First-principles data

Within DFT-PBEsol, ZrCo5 (Cmmm) (remark: without LO-TO splitting) is found to have a highest zone-center phonon of 289 cm⁻¹.
Within DFT-PBEsol, Ag2CuIn2 (#107) (remark: without LO-TO splitting) is found to have a highest zone-center phonon of 155 cm⁻¹.
HgPbSTe (#160) was studied in vdW-DF2 (remark: without LO-TO splitting), where its highest zone-center phonon equals 138 cm⁻¹.
KAg2BiCl6 (#148) was studied in PET-MAD-S 1.6 (machine-learned potential) (remark: without LO-TO splitting), where its highest zone-center phonon equals 247 cm⁻¹.